{"compound": "GeSi₃", "space_group": "P-4m2, tetragonal", "method": "HSE06", "volume [Å^3/atom]": 21}
{"compound": "Bi3InSe6", "space_group": "R3m", "method": "r²SCAN+rVV10", "mass per unit volume [g/cc]": 7.18, "ΔE vs. competing phases [meV atom⁻¹]": 4, "crystal binding energy relative to isolated atoms [eV/atom]": 3.14}